Calculated properties

PBEsol gives the band of the O-H stretch of hydrogen-bonded OH bonded to Si (one mode per cell) at the reacting site before the step O-Hf(OMe)3* + H2S → O-Hf(OMe)2(SH)* + MeOH (earlier: Hf(OMe)4 monomer binds at O-H and loses OMe as MeOH) on α-cristobalite SiO<sub>2</sub>(101) surface with 4.9 single silanol groups per nm² (1.6 nm² cell) (remark: not checked against measurements) an out-of-plane IR intensity per cell of 270 km/mol. ωB97X-D3(BJ) gives the addition RuOF<sub>4</sub>(g) + HF(g) → Ru(OH)F<sub>5</sub>(g) a Ru Hirshfeld charge (first reactant) of 1.00 e, a H–F bond length (reacting bond, second reactant) of 0.93 angstrom and a Mayer's bond order for the reacting hydrogen-fluorine bond in the second-listed reactant of 0.97. HSE06 predicts that a F–H defect pair (F<sub>O</sub>–H<sub>i</sub>) in hafnium(IV) silicate (HfSiO<sub>4</sub>) [I4<sub>1</sub>/amd, tetragonal] (charge -1, spin 1/2, about C1 symmetry, nucleus: O with 1 Si at 1.67 Å and 2 Hf at 2.09 to 2.14 Å, 4.73 Å from the atom with the most spin) (remark: this charge is never the stable one) has an isotropic ¹⁷O hyperfine constant A<sub>iso</sub> of -8.57 MHz, a ¹⁷O dipolar hyperfine coupling T (A∥ = a<sub>iso</sub> + 2T) of -0.93 MHz, a C<sub>Q</sub>(¹⁷O) of 2.59 MHz, an EFG asymmetry parameter η of 0.58, a Voronoi atomic spin population ρ of 0.006 electrons and an integrated s spin density inside the atomic PAW sphere of 0.001 electrons. r2SCAN+rVV10//rev-vdW-DF2 predicts that Me-amd(ads) → CH<sub>3</sub>NC(CH<sub>3</sub>)NCH<sub>2</sub>(ads) + H(ads) on Co(0001) (Me-amd: N,N'-dimethylacetamidinate) (remark: not checked against measurements) has a reaction energy for separately adsorbed reactants and products of 0.13 eV. r2SCAN+rVV10 predicts that Zn_2/C54-TiSi<sub>2</sub>(001) (bare) (lowest form found, including any reaction with the surface) (remark: it reacts with the surface, and a lower structure may well be missing; the thin slab distorts; the surface is metastable, as it has a lower form) has a shortest Zn-Zn internuclear distance in the cluster of 2.56 angstrom, a shortest distance to a surface Si atom of 2.38 angstrom, a Q<sub>Bader</sub> of the cluster of -0.20 e, a m<sub>s</sub> of the cluster (Hirshfeld, net) of 0.0 μ_B and a cluster adhesion energy referenced to the unrelaxed gas-phase cluster in its supported shape (positive means bound) of 3.18 eV. ωB97M-V on a saddle from the learned potential OrbMol-v2 predicts that the gas-phase formation of MoBr<sub>3</sub>Cl and BBrCl<sub>2</sub> from MoBr<sub>4</sub> and BCl<sub>3</sub> via ligand exchange (remark: not checked against measurements; DFT didn't confirm this saddle) has a transition-state electronic energy relative to the separated reactants, triplet path, step 1 of 2 of 5.4 kJ mol⁻¹. r2SCAN predicts that interstitial H near the interface of SiO2 on 4H-SiC(1-100) (1.8 Å into the amorphous SiO2 from interface 2, bonded to 1 O at charge +1, bonded to 1 C at charge -1) (remark: one site in one model; the H stays a proton, with its electrons on the stack's own atoms; the same calculation in HSE06 missed its lab check) has a (+1/0) charge transition level above the VBM of 4H-SiC of 0.33 eV. optB88-vdW//rev-vdW-DF2 gives atomic H on NH-precovered Ru(10-15) (8.9 NH/nm²) (1.35 nm² cell) (remark: the same calculation in rev-vdW-DF2 missed its lab check on clean surfaces) an E<sub>f</sub> [reference species: H<sub>2</sub>(g)] of -0.46 eV and a weakening of adsorption relative to the clean surface (positive if weaker) of 0.15 eV. r2SCAN gives an O atom (bonded to 2 In and 2 Zn; to 2 In and 1 Zn without the defect; 2.86 Å from the defect) at an O vacancy (charge 0; the missing O was bonded to 1 Ga and 2 Zn; nearest metals Zn at 1.5 Å, Ga at 1.7 Å, Zn at 1.9 Å, Ga at 3.2 Å and In at 3.6 Å) in amorphous phase of In-Ga-Zn-O with 1:4:1 cation stoichiometry (remark: not checked against measurements; a learned potential made the glass; includes a lasting rearrangement of the glass; with the core hole its sign may differ) an initial-state O 1s core-level binding energy shift relative to the O average in the defect-free film of 0.27 eV and a defect-induced initial-state shift in the O 1s binding energy of the same atom of 0.63 eV. ωB97X-D3(BJ) predicts that gaseous Cr(CO)5(NH3)⁺ (doublet, cation of: amminepentacarbonylchromium) has a zero-point energy E<sub>ZP</sub> of 2.187 eV. r2SCAN+rVV10//rev-vdW-DF2 gives the reaction (CH3)2NNH2* → CH3N(CH2)NH2* + H* on Rh(111) precovered with 1.9 acac per nm² (1.57 nm² cell, acac: acetylacetonate) (remark: the same calculation in rev-vdW-DF2 missed its lab check on clean surfaces' barriers; the barrier may be too high, as the path starts above the reactants' lowest state; any barrier to entering the layer is left out; the slab's lower magnetic state isn't used) an apparent activation energy relative to the gas-phase reactant of -1.19 eV. harmonic transition-state theory on optB88-vdW//rev-vdW-DF2 predicts that the TiSi(210) surface reaction Si<sub>3</sub>H<sub>8</sub>* → SiH<sub>3</sub>SiHSiH<sub>3</sub>* + H* (Si-terminated slab, cell edges b < c < a) (remark: the same calculation in rev-vdW-DF2 missed its lab check on barriers; an adsorbate has partly split; it probably has a faster way to split) has a base-10 logarithm of the per-site reverse rate constant in s⁻¹ at 300 °C and unit coverages of 5.8. binary-encounter-Bethe (BEB) theory on G0W0 levels//ωB97X-D3(BJ) gives gaseous BeF2 (name: beryllium difluoride) (remark: not checked against measurements) a 20 eV total electron ionisation (EI) cross-section of 0.526 Å², a 30 eV total electron ionisation (EI) cross-section of 1.72 Å², a 50 eV total electron ionisation (EI) cross-section of 2.99 Å², a 70 eV total electron ionisation (EI) cross-section of 3.53 Å², a 100 eV total electron ionisation (EI) cross-section of 3.78 Å² and a 200 eV total electron ionisation (EI) cross-section of 3.47 Å². HISS gives a vacancy of Ti in anatase TiO2 [I41/amd] (net spin 1 μB at charge -3 and 0 μB at charge -4) (remark: one charge is never the lowest (negative U); the host also self-traps holes; such values missed their lab check) a vertical emission energy for radiative capture of a hole by the defect in charge state -4 of 0.13 eV and a vertical photoionisation energy for hole release from charge state -3 of 3.67 eV. HSE06-D3(BJ)//r2SCAN+rVV10 predicts that a neutral Te atom on Si's site in strained Si(001)-2x1:H (+3.0% in-plane, negative for compression) (2.51 nm² cell) (remark: r2SCAN+rVV10 missed its lab check; its electronic state is in doubt) has a layer-9-to-top-layer segregation energy, negative values favour segregation of 0.63 eV, an energy of the atom in the second layer relative to the ninth layer of -0.28 eV, an E<sub>seg</sub>(9→3), inter-row site, negative = favourable of -0.01 eV, an energy change on moving the atom from the ninth to the third layer, beneath a dimer row of -0.08 eV, a segregation energy to the 4th atomic layer from the 9th, between the dimer rows (negative = energetically favored) of 0.07 eV and a fourth-layer segregation energy under a dimer row, referenced to the ninth layer, negative if favourable of -0.02 eV. r2SCAN+rVV10 gives the etch step SF4(g) → F (on 2 Zn) + SF3 (on 1 O) (SF4 breaking its S-F bond) on clean wurtzite ZnO(10-10) surface (1.34 nm² cell) (remark: the saddle covers only a later part of the step; charges from the smooth valence density) a total Bader charge of the gas-derived atoms at the transition state of -0.29 e. HSE06 + transition-state theory with a kT/h prefactor predicts that a trivalent germanium center back-bonded to three silicon atoms near the SiO<sub>2</sub>/Si<sub>0.75</sub>Ge<sub>0.25</sub>(001) interface (relaxed Si<sub>0.75</sub>Ge<sub>0.25</sub>) (0.5 Å into the Si0.75Ge0.25 from interface 2, total charge 0, reaction: Ge• + HCl → Ge-Cl + H) (remark: one path at one site in one model; the released atom ends up bonded, not free; not checked against measurements) has a log10 of the ZPE-corrected forward rate constant in s⁻¹ at 125 °C of 1.3, a log10 of the ZPE-corrected forward rate constant in s⁻¹ at 400 °C of 6.3, a base-10 logarithm of the reverse rate constant (s⁻¹) including zero-point energy at 125 °C of 2.0 and a base-10 logarithm of the reverse rate constant (s⁻¹) including zero-point energy at 400 °C of 6.7. rev-vdW-DF2 gives Pt(CH3)(cod) adsorbed on Pt(111) (cod: 1,5-cyclooctadiene) a shortest Pt_ads–Pt_surf distance of 2.57 angstrom, a shortest C-Pt distance (adsorbate C, surface Pt) of 2.12 angstrom, a length of the longest Pt-C bond within the adsorbed species of 2.24 angstrom and a length of the longest C-C bond within the adsorbed species of 1.54 angstrom. TASK on r2SCAN geometries gives cubic SrTiO3 (Pm-3m) with Cl on 1.23% of the O sites (6.2×10²⁰ cm⁻³) (periodic array of neutral dopants, at the undoped r2SCAN lattice, no spin-orbit coupling) (remark: the same calculation in HSE06 missed its lab check; forms that distort the whole host were lower) a Fermi level relative to the valence band maximum of 2.884 eV, an electron optical effective mass of 0.746 mₑ and an unscreened plasma frequency of 1.07 eV. rev-vdW-DF2 predicts that the band of the scissor of SiH2 bonded to Si (mixed with the scissor of SiH2 bonded to two Si; one mode per cell) at the reacting site after the step Si2H6(g) → Si2H5* + H* (at the two atoms of one dimer (bare Si and bare Si)) on pristine Si(001)(2×1) (2.4 nm² cell) (remark: not checked against measurements; the product may have lower forms) has an out-of-plane IR intensity per cell of 1.4 km/mol. RPBE ΔSCF on r2SCAN+rVV10 geometries predicts that a Cl atom (bonded to Mo, and to Ta of the surface; Cl-Mo 2.56 Å, Cl-surface Ta 2.46 Å; one of 2 alike) of intact adsorbed MoOCl4 on uncovered, distorted (100) face of TaN in its cubic phase (coverage 0.65 per nm²) (remark: not checked against measurements; the thin slab distorts; the surface is metastable, as it has a lower form; partly dissociated, with a bond stretched by over 18%; the slab is probably too thin, so it may be 0.4 eV off; at best metastable, as a reacted form is lower) has a Cl 2p3/2 BE shift (after adding the work function of the surface without adsorbates, reference: Cl attached to Mo in MoOCl<sub>4</sub> vapor) of -3.57 eV. r2SCAN predicts that titanium impurity at the CSL Σ9 (114)[1-10] symmetric tilt boundary in fcc iridium (one solute atom per 1.25 nm²) (remark: only its sign was checked against measurements; the parted cell's thin grains changed as it relaxed) has a free-surface minus interface segregation energy per solute atom (Rice-Wang, negative = embrittling), with the most stable site on either fracture surface of -0.21 eV and a Δ(2γ_int), solute at its most stable site on either fracture surface of -0.03 J/m^2. DD-RSH-CAM gives Ge incorporated on the Al sublattice (GeAl) in ordered AlSb<sub>0.75</sub>As<sub>0.25</sub> [P-43m, cubic] (an ordered alloy) (remark: a lower state may be missing; a charge may not be stable; this method missed its lab check on levels) a ZPL position for hole capture by a center of charge 0 of 1.25 eV, a reorganisation energy λ for hole capture by a centre of charge 0 of 0.15 eV, a mean energy of the phonons coupled to hole capture by a centre of charge 0 of 26 meV, a Huang–Rhys factor S (lower bound, hole capture, q = 0) of 5.9, a classical activation energy for non-radiative capture of a hole by the defect with charge 0 of 1.98 eV and a PL peak position for radiative hole capture by the 0 charge state of 1.10 eV. r2SCAN predicts that brittle cleavage along a (10-10) sheet of Si solutes occupying N lattice sites in aluminium nitride (AlN) [P6<sub>3</sub>mc, hexagonal] (wurtzite structure, 1.62 Si per nm² or 1 per 4 primitive cells of the plane, neutral cell, cut between atomic planes 1.79 Å apart, with Al and N outermost on both sides) has a largest site magnetic moment with the two halves moved rigidly far apart of 0.31 μ_B. RPBE//rev-vdW-DF2 predicts that the reaction Al(CH3)3* → Al(CH3)2* + CH3* on Al-terminated RuAl(100) precovered with 2.5 Me-amd per nm² (1.61 nm² cell, Me-amd: N,N'-dimethylacetamidinate) (remark: the layer rearranges into a higher form than its reference, and a lower one may exist; any barrier to entering the layer is left out) has an apparent activation energy relative to the gas-phase reactant of 1.93 eV. r2SCAN gives an O vacancy near the interface of amorphous Al2O3 on ZnO(11-20) (4.2 Å into the amorphous Al2O3 from interface 2, at a site bonded to 3 Al) (remark: one site in one model; shallow levels aren't counted; a lower structure may be missing) a stable charge state for E<sub>F</sub> from E<sub>V</sub> to E<sub>C</sub> in ZnO of 2 e. r2SCAN+rVV10 predicts that one He atom in a-TiSi<sub>2</sub>O<sub>6</sub> (at one cell's bottleneck, in a ring of 3 Ti, 3 Si and 6 O atoms, centred 2.26 Å from the nearest atom of the undisturbed glass, closest contact He to O 2.40 Å, at the transition state) (remark: a learned potential made the glass) has a net charge on the He atom by Bader partitioning of -0.03 e, a maximum host-atom displacement of 0.14 angstrom and a glass strain energy of 0.03 eV. r2SCAN predicts that an O atom (bonded to 2 In and 2 Ga at 1.85 to 2.34 Å) in amorphous indium-gallium oxide (2:1 In:Ga) (defect-free, quenched sample 6) (remark: such values missed their lab check; a learned potential made the glass) has a ¹⁷O quadrupole coupling constant (C_Q) of 3.50 MHz and an EFG asymmetry parameter η of 0.46. r2SCAN predicts that a vacant Al site near the interface of SiO<sub>2</sub> on both polar faces of Al<sub>0.25</sub>Ga<sub>0.75</sub>N (5.8 Å into the Al0.25Ga0.75N from interface 1, the metal face, (0001), of Al0.25Ga0.75N against SiO2, at a site bonded to 4 N) (remark: one site in one model; a broken-symmetry spin state; the same calculation in HSE06 missed its lab check) has an effective correlation energy U_eff at charge state 0 of 0.83 eV. HSE06-D3(BJ)//r2SCAN+rVV10 predicts that the etch step (*Ge)2(*GeH)Ge(SH) + HF(g) → (*Ge)2(*GeH)GeF + H2S(g) (HF replacing SH) on Ge(100)-2×1 with each dimer capped by one SH and one H and all SH aligned along one side of the row (at the Ge that starts bonded to S at 2.27, Ge at 2.45, Ge at 2.46 and Ge at 2.51 Å, whose 2.27 Å bond breaks, 1.28 nm² cell) (remark: r2SCAN+rVV10 missed its lab check on barriers) has a barrier height ΔE‡ above the adsorbed pre-reaction complex of 1.34 eV, a barrier height relative to the separated reactants of 0.90 eV and a backward activation energy E<sub>a</sub>,b (adsorbed products as reference) of 0.88 eV. r2SCAN predicts that boron monoarsenide (BAs) [F-43m, cubic] (in shear on (110) along [1-10], other stresses relaxed) has a shear force per unit deformed area at 42% shear strain of 25.6 GPa, a shear force per unit deformed area at 45.5% shear strain of 25.5 GPa and a shear force per unit deformed area at 49% shear strain of 24.7 GPa. r2SCAN-D4/SMD//B3LYP-D4 gives H<sub>3</sub>PO<sub>4</sub>-promoted Si–N hydrolysis of the silicon nitride model cluster Si(NH<sub>2</sub>)<sub>3</sub>-NHSiH<sub>3</sub> in water (3 further explicit waters, etchant at 1 mol/L, associative path) (remark: this method missed its lab check) a free energy of the pre-reaction complex with respect to the isolated reactants at 25 °C of -20.8 kJ mol⁻¹, a G(first intermediate, adduct) − G(separated reactants) at 25 °C of -30.3 kJ mol⁻¹, a ΔG‡ of TS2 (2 H transfers) measured from the separated reactants at 25 °C of -27.6 kJ mol⁻¹, a Gibbs free energy of the second intermediate (adduct) relative to the separated reactants at 25 °C of -73.9 kJ mol⁻¹ and a relative free energy ΔG of the adduct INT3 at 25 °C with the separated reactants as reference of -49.9 kJ mol⁻¹.